compound  space group  method  calculated band gap [eV]
Rb6Pd3Br4Cl8  Amm2  DFT-HSE06  2.76